Within r2SCAN on r2SCAN+rVV10 geometries, a surface Al atom (bonded to F and 3 N; 1.6 Å below the surface's top heavy atom; one of 6 alike) of AlN(10-10), with one F on each top Al and one H on each top N is found to have a ground-state Bader charge of Al of 2.43 e and a Bader charge of Al with the core hole (hole charge included) of 2.80 e.
the aqueous cleavage of the Si-Si bond of SiH-Si under the dimer of a nine-atom cage cut from Si(100) and capped with H (a cluster model of silicon) by HF (3 further explicit waters, etchant at 1 mol/L, direct path with no adduct) was studied in r2SCAN-D4/SMD//B3LYP-D4 (remark: this method missed its lab check; rough, as its top isn't a saddle), where its Gibbs energy of activation at 25 °C taken as the largest increase from the reactants or any preceding minimum equals 115.2 kJ/mol and its base-10 logarithm of the per-bond Eyring rate in s⁻¹ at 25 °C and an etchant concentration of 1 mol L⁻¹ equals -7.4.
An O atom (bonded to 1 In and 2 Ga; to 2 In and 2 Ga without the defect; 2.56 Å from the defect) at interstitial H (charge -1; as H on metal; nearest metals Ga at 1.7 Å, In at 2.0 Å, In at 2.7 Å, Ga at 3.0 Å and In at 3.6 Å) in a-In-Ga-O (cation ratio In:Ga = 1:1) was studied in r²SCAN (remark: not checked against measurements; a learned potential made the glass; usually not the lowest form at this charge; without the cell's charged background, about 0.2 eV higher per unit of positive charge; with the core hole its sign may differ), where its O 1s XPS binding energy shift (initial-state approximation) referenced to the mean of all O sites in the defect-free film equals -0.31 eV and its O 1s binding energy shift in the initial-state approximation, relative to the same atom without the defect equals -0.23 eV.
Ge in place of one Ir atom in the top plane of the stepped Ir(211) surface was studied in BEEF-vdW on rescaled rev-vdW-DF2 geometries (remark: the same calculation in rev-vdW-DF2 missed its lab check on pure metals), where its reaction energy ΔE for host + Ge(s) → Ge-substituted host + Ir(s) equals -1.79 eV and its E_segr from a like site at 4.6 Å depth to this site (negative if exothermic) equals -2.35 eV.
A Ga atom (bonded to 4 O; 3.63 Å from the defect) at interstitial H (charge -1; as H on metal; nearest metals In at 1.8 Å, In at 2.8 Å, Ga at 3.0 Å, Zn at 3.2 Å and In at 3.3 Å) in low-density non-crystalline InGaZnO4 (mass density 5.24 g/cm³) was studied in HSE06 on r2SCAN geometries (remark: such values missed their lab check; a learned potential made the glass; usually not the lowest form at this charge; includes a lasting rearrangement of the glass), where its gallium-71 quadrupolar coupling C_Q equals -14.4 MHz.
Within r2SCAN+rVV10, 1,3-dimethylimidazol-2-ylidene adsorbed on β-Si3N4(0001) with 6.0 NH2 and 6.0 NH per nm² (coverage 0.67 per nm², intact) is found to have a surface distortion energy of 0.03 eV, an E_def(adsorbate) of 0.01 eV, an interaction term of the adsorption energy, with adsorbate and surface in their deformed geometries of -0.65 eV and a non-local van der Waals contribution to the adsorption energy of -0.31 eV.
a free-standing (110) film of 5 cation layers cut from cubic (fluorite, Fm-3m) CeO2 (bare) was studied in r2SCAN+rVV10 (remark: not checked against measurements; the k-mesh can miss a band edge), where its VBM depth below the mean vacuum level of the two faces equals 5.03 eV, its electron affinity averaged over both surfaces equals 3.29 eV and its theoretical bandgap energy (counting any surface states) equals 1.75 eV.
Within PBEsol on r2SCAN geometries, an Rh atom inserted into amorphous Zr41Si11N48 (relaxed from the largest voids, mean over sites) (remark: the same calculation in r2SCAN missed its lab check; a learned potential made the glass; single hops understate the barrier to diffusion) is found to have an Em of the easiest single hop of 1.04 eV and a solution energy at the transition state of the lowest-barrier hop (bulk Rh reference) of 0.80 eV.
gaseous [Ag(OMe)]2 was studied in ωB97M-V//PBE0-D3(BJ), where its spin multiplicity of the ground state equals 1.
Within HISS, V_O plus 2 N replacing 2 neighboring O, near the a-HfO2/a-In2O3 heterointerface (0.6 Å into the amorphous In2O3 from interface 1) (remark: one site in one model; a lower structure may be missing; the defect moves or rebonds away from this site; an unsure charge correction; not checked against measurements) is found to have an E_pass (N2 and O2 molecular references, < 0 if exothermic) at EF = E_midgap of amorphous In2O3 of 5.17 eV.
Within rev-vdW-DF2, Ru in place of one Si atom 4.4 Å below the Si-terminated tetragonal WSi2(112) surface (Ru relaxes off the site) (remark: this method missed its lab check on pure metals) is found to have a reaction energy ΔE for host + Ru(s) → Ru-substituted host + Si(s) of 2.40 eV.
Within harmonic transition-state theory on rev-vdW-DF2, the reaction CH2NH* → CH2N* + H* on Si-terminated C54-TiSi2(111) (remark: this method missed its lab check on barriers) is found to have a log10 of the rate constant of the forward reaction in s⁻¹ at 200 °C of 1.6, a log10 of the rate constant of the forward reaction in s⁻¹ at 300 °C of 3.6, a log10 of the rate constant of the forward reaction in s⁻¹ at 400 °C of 5.1, a log10(k_rev/s⁻¹) at 300 °C, per site at unit coverages of 4.7 and a log10 of the fraction of gas-phase collisions with the surface that lead to reaction at 300 °C of -0.1.
Within ωB97X-D3(BJ), gaseous MoCl5⁻ (triplet, anion of: molybdenum pentachloride) is found to have an E_ZPE of 0.172 eV, a lowest harmonic vibrational frequency of 78 cm-1 and a highest harmonic frequency ω_max of 424 cm-1.
ZrO2 (polar orthorhombic Pca2₁) doped with Sc on 6.25% of the cation sublattice and charge-balanced by vacancies on 1.56% of O sites ((111) film at 0% biaxial strain, one quasi-random Zr30Sc2O63 cell, single domain, axis 1 the long one and 3 along the polarization as counted from fluorite) was studied in r2SCAN+rVV10, where its clamped-ion e33 equals 0.62 C/m2, its internal-strain contribution to the piezoelectric constant e33 equals -1.98 C/m2 and its clamped-ion elastic stiffness constant c33 equals 420 GPa.
A P monovacancy in InP (charge +2, spin 1/2, about C3v symmetry, nucleus: P with 4 In at 2.55 to 2.56 Å, 6.27 Å from the atom with the most spin, mean of 6 alike) was studied in HSE06 (remark: this charge is never the stable one; the isotropic part lacks core polarization), where its ³¹P HFC Axx (principal value of smallest magnitude) equals 10.5 MHz, its intermediate-magnitude principal value of the ³¹P hyperfine tensor equals 10.8 MHz and its ³¹P A-tensor principal component of greatest magnitude equals 13.7 MHz.
Within r²SCAN, an N DB with two Si back bonds near the Si3N4/(001) Si interface (1.6 Å into the amorphous Si3N4 from interface 2, total charge 0, reaction: N• + H2 → N-H + H) (remark: one path at one site in one model; the bonds that change differ from those named; the released atom ends up bonded, not free; a carrier stays in the bands, so the reacting atoms have another charge; not checked against measurements) is found to have an energy barrier from the initial state to the transition state of 0.20 eV, an activation energy for the reverse reaction, Ea,r of 0.57 eV and an EFS − EIS of -0.37 eV.
An inhibitor layer of butyl(dimethylamino)dimethylsilane (bound by SiMe2(nBu)(NMe2) → SiC8H20N* + ½ H2) on Ru(0001) (clean surface) (1.57 nm² cell, 0.6 molecules per nm²) was studied in r2SCAN+rVV10, where its work function equals 4.05 eV.
the gas-phase reaction AlClF2 → AlClF + F was studied in a collision-limit estimate on CCSD(T)//PBE0-D3(BJ) with Lindemann falloff (remark: not checked against measurements), where its log10(k_max / s⁻¹) at 300 °C in 100 Pa N2, with k_max an upper bound on the rate constant equals -44.5.
Within PBE0-D3(BJ)//ωB97X-D3(BJ), the gas-phase dissociative ionization e⁻ + SnH2(tBu) → SnH(tBu)⁺ + H + 2 e⁻ (remark: not checked against measurements) is found to have a 0 K thermochemical limit for the reaction of 9.29 eV.
Within r2SCAN ΔSCF on r2SCAN+rVV10 geometries, a surface Ru atom (bonded to 6 Al and 4 Ru, and to Si of the adsorbate; 0.1 Å above the adsorbate-free surface's top heavy atom; one of 2 alike) beside intact adsorbed SiH2 on bare RuAl(110) (coverage 1.00 per nm²) (remark: its lab check passed, but had no case like this; its calibration, in a metal, may not carry over; at best metastable, as a reacted form is lower) is found to have a BE(Ru 3d5/2) relative to the Fermi edge with single-line experimental calibration of 278.80 eV.
An In atom (in ClIn; bonded to Cl, and to 3 Cu of the surface) of reacted InCl3 (split into ClIn (on Cu) and 2 × Cl (on Cu)) on bare Cu(111) slab (coverage 1.14 per nm²) was studied in r2SCAN+rVV10 (remark: other products may be lower), where its In–Cl bond length equals 2.32 Å, its min. In-Cu bond length (to surface) equals 2.57 Å, its largest In(adsorbate)–Cu(surface) bond distance equals 2.63 Å and its z − z(top heavy atom of the adsorbate-free surface) equals 2.1 Å.
Pd at the coincidence interface of Cu(111) with N-terminated WC-type TaN(0001) (substituting for Cu 0.8 Å from the interface plane, one solute atom per 0.66 nm², matched at 4:3 surface cells, rotated by 30°, TaN strained by -0.6% and -0.6%) was studied in r²SCAN (remark: not checked against measurements; an idealized interface, with no sites tried inside the TaN), where its solute binding energy relative to a substitutional site in bulk Cu, negative if bound equals 0.49 eV.
Within ωB97M-V//ωB97X-D3(BJ), the reactant complex of the gas-phase reaction Mo(cyclo[CH2CHCHCHCHCHCH])(CO)2 + SiH(OSiH3)3 → MoH(cyclo[CH2CHCHCHCHCHCH])(Si(OSiH3)3)(CO)2 (singlet; second reactant: a molecular model of a hydride; surface modeled: silica) (remark: not checked against measurements) is found to have an enthalpy minus the summed enthalpies of the isolated reactants, all at 298 K of -84.4 kJ/mol.
Within PBE0-D3(BJ)//ωB97X-D3(BJ), the gas-phase dissociative electron attachment e⁻ + InMe2Cl → InMeCl⁻ + CH3 (remark: not checked against measurements) is found to have a 0 K thermochemical limit for the reaction of 0.55 eV.
Within scalar-relativistic r2SCAN, an isolated pair of neutral Rh and In atoms (lowest electronic state found, spin-unrestricted) is found to have a N↑ − N↓ at 0.9 Å separation of 0.00, a N↑ − N↓ at 1 Å separation of 2, a N↑ − N↓ at 1.1 Å separation of 2, a N↑ − N↓ at 1.2 Å separation of 2, a N↑ − N↓ at 1.3 Å separation of 0.00 and a N↑ − N↓ at 1.4 Å separation of 0.00.
Within HSE06-D3(BJ)//r2SCAN+rVV10, the reaction [C6H13S]* + HfCl4 → Cl* + [C6H13S]HfCl3 at a full inhibitor layer of hexanethiol (bound by HexSH + OH* → C6H13S* + H2O; 4.2 per nm²) on amorphous HfO2 film surface with an areal OH density of 6.7/nm² (1.19 nm² cell) (remark: not checked against measurements; one patch of a glass that a learned potential made; other bonds change too; the separated products may be too high) is found to have a ΔE_rxn (separated reactants → separated products) of 0.38 eV.
Within rev-vdW-DF2 with HSE06 band edges, Rh on Sn's site in alpha-SnO (space group P4/nmm) (with the pure elements as reservoirs) (remark: an unsure finite-size correction; not checked against measurements) is found to have a formation energy with the Fermi level at midgap of 3.02 eV and a defect charge state q (EF at midgap) of -1 e.
the gas-phase dissociative electron attachment e⁻ + Ru(EtCp)(CO) → Ru(CO)⁻ + EtCp was studied in B2GP-PLYP-D3(BJ)//ωB97X-D3(BJ) (remark: not checked against measurements; spin-contaminated), where its 0 K thermochemical limit for the reaction equals 2.74 eV.
A surface Si atom (bonded to 3 Si, and to O of the adsorbate; 0.4 Å below the adsorbate-free surface's top heavy atom) beside intact adsorbed HCHO on adsorbate-free Si(100) with buckled Si-Si dimers in a p(2×2) arrangement (coverage 0.85 per nm²) was studied in r2SCAN+rVV10, where its Si-Si bond length (min) equals 2.33 Å, its maximum bond distance r_max(Si–Si) equals 2.35 Å and its Si–O bond length to the adsorbate equals 1.68 Å.
The reaction Si-O + HF → Si-F + H-O of one molecule with one Si-O bond in Si22C22O33H66 supercell representing low-k OSG (SiCOH) with one terminal methyl per Si (at one 1.63 Å bond picked as typical, with the attacked Si bonded to 3 O and 1 C, and the leaving O to 2 Si at an angle of 133° to the bond) was studied in r2SCAN on r2SCAN+rVV10 geometries (remark: the same calculation in r2SCAN+rVV10 missed its lab check on reaction energies; the glass is a bond-switching model), where its energy change on reaction, starting from the free gas and the gas-free glass (negative when favoured) equals -0.26 eV.
Within r2SCAN+rVV10, C (space group #194) (graphitic structure, in tension along [10-10], other stresses relaxed) is found to have a spacing of the C-C neighbours stretched most by the load at 12.5% strain in tension of 1.610 Å, a spacing of the C-C neighbours stretched most by the load at 15% strain in tension of 1.658 Å, a spacing of the C-C neighbours stretched most by the load at 17.5% strain in tension of 1.721 Å, a spacing of the C-C neighbours stretched most by the load at 20% strain in tension of 1.783 Å, a spacing of the C-C neighbours stretched most by the load at 22.5% strain in tension of 1.847 Å and a spacing of the C-C neighbours stretched most by the load at 25% strain in tension of 1.927 Å.
An In atom (bonded to 5 O; 3.39 Å from the defect) at interstitial H (charge +1; as a hydroxyl; nearest metals Zn at 2.4 Å, In at 2.6 Å, Ga at 2.6 Å, In at 2.8 Å and In at 3.1 Å) in a-In–Ga–Zn–O with cation ratio In:Ga:Zn = 5:1:3 was studied in HSE06 on r2SCAN geometries (remark: such values missed their lab check, which had only other elements; a learned potential made the glass; the sign means little, as η is near 1), where its indium-115 quadrupolar coupling C_Q equals -176 MHz.